[ωB97M(2)//PBE0-D3(BJ)] gas-phase reaction BMe2(NEtMe) → BHMe2 + MeN=CHMe (remark: not checked against measurements): reaction enthalpy at 298 K = 210.2 kJ/mol
[PBE0-D3(BJ)//ωB97X-D3(BJ)] gas-phase reaction Hf(MeCp)2(CH3)2 + B(OH)(OSiH3)2 → Hf(OB(OSiH3)2)(MeCp)(CH3)2 + MeCpH, second reactant: a molecular model of boron's hydroxyl; surface modeled: silica; MeCpH: 1-methylcyclopentadiene (remark: not checked against measurements): reaction enthalpy at 298 K = 3.7 kJ/mol
[r2SCAN-D4//ωB97X-D3(BJ)] the gas-phase abstraction CuI + H → Cu + HI (remark: the same calculation in ωB97M-V missed its lab check on transition metals' reaction enthalpies): reaction enthalpy at 298 K = -20.9 kJ/mol
[PW6B95-D3(BJ)//ωB97X-D3(BJ)] ligand redistribution RhH(CO)₄(g) + Al(CH₃)₃(g) → Rh(CH₃)(CO)₄(g) + AlH(CH₃)₂(g) (remark: not checked against measurements): reaction enthalpy at 298 K = 72.9 kJ/mol
[ωB97M-V//ωB97X-D3(BJ)] addition reaction MoO₂F₂ + SiH₄ → MoH(O)(SiH₃O)F₂ in the gas phase (remark: not checked against measurements): reaction enthalpy at 298 K = -44.5 kJ/mol, Gibbs energy of reaction at 100 °C and 1 bar = 2.6 kJ/mol, Gibbs energy of reaction at 200 °C and 1 bar = 16.2 kJ/mol, Gibbs energy of reaction at 300 °C and 1 bar = 29.7 kJ/mol, Gibbs energy of reaction at 400 °C and 1 bar = 43.2 kJ/mol
[r2SCAN-D4//PBE0-D3(BJ)] the gas-phase reaction TiCp(NMe2)3 + NH3 → Ti(NH2)(NMe2)3 + CpH (remark: not checked against measurements): reaction enthalpy at 298 K = 63.2 kJ/mol
[RPBE//PBE0-D3(BJ)] gas-phase reaction TiCpCl3 → TiCl3 + Cp (remark: not checked against measurements): reaction enthalpy at 298 K = 261.9 kJ/mol
[PBE0-D3(BJ)] gas-phase reaction Sc(Me-amd)Cp2 → Sc(Me-amd)Cp + Cp, Me-amd: N,N'-dimethylacetamidinate (remark: not checked against measurements): reaction enthalpy at 298 K = 393.5 kJ/mol, reaction entropy at 298 K and 1 bar = 210 J/(mol K)
[ωB97M-V//PBE0-D3(BJ)] gas-phase reaction Ge(OtBu)4 + HF → GeF(OtBu)3 + tBuOH (remark: not checked against measurements): reaction enthalpy at 298 K = -18.4 kJ/mol, Gibbs energy of reaction at 298 K and 1 bar = -38 kJ/mol, Gibbs energy of reaction at 500 K and 1 bar = -53 kJ/mol, Gibbs energy of reaction at 700 K and 1 bar = -68 kJ/mol
[ωB97M-V//ωB97X-D3(BJ)] the gas-phase abstraction TaI5 + H → TaI4 + HI (remark: this method missed its lab check on transition metals' reaction enthalpies; strong spin-orbit coupling is left out): reaction enthalpy at 298 K = -139.6 kJ/mol, Gibbs energy of reaction at 100 °C and 1 bar = -162.0 kJ/mol, Gibbs energy of reaction at 200 °C and 1 bar = -167.9 kJ/mol, Gibbs energy of reaction at 300 °C and 1 bar = -173.5 kJ/mol, Gibbs energy of reaction at 400 °C and 1 bar = -178.9 kJ/mol
[PBE0-D3(BJ)//ωB97X-D3(BJ)] gas-phase ligand exchange Rh(CH2CHCHCH2)Cp + Al(CH3)3 → Rh(CH2CHCHCH2)(CH3) + Al(CH3)2Cp (remark: not checked against measurements): reaction enthalpy at 298 K = 181.6 kJ/mol
[PBE0-D3(BJ)] the gas-phase reaction Al(CH3CH(CH3)O)(N(CH3)2)2 → AlH(CH3CH(CH3)O)(N(CH3)2) + CH3NCH2 (remark: not checked against measurements): reaction enthalpy at 298 K = 173.1 kJ/mol, reaction entropy at 298 K and 1 bar = 174 J/(mol K)
[ωB97M(2)//PBE0-D3(BJ)] gas-phase reaction MoOF3 + H2 → Mo(O)HF2 + HF (remark: not checked against measurements): reaction enthalpy at 298 K = 68.5 kJ/mol
[PBE0-D3(BJ)] gas-phase reaction ZrCp2Cl2 → ZrCpCl2 + Cp (remark: not checked against measurements): reaction enthalpy at 298 K = 361.1 kJ/mol, reaction entropy at 298 K and 1 bar = 222 J/(mol K)
[rev-vdW-DF2//PBE0-D3(BJ)] gas-phase reaction AlH2(EtCp) → AlH2 + EtCp (remark: not checked against measurements): reaction enthalpy at 298 K = 311.2 kJ/mol
[PBE0-D3(BJ)] gas-phase reaction Y(OiPr)3 → Y(OH)(OiPr)2 + propene (remark: not checked against measurements): reaction enthalpy at 298 K = 72.8 kJ/mol, reaction entropy at 298 K and 1 bar = 171 J/(mol K)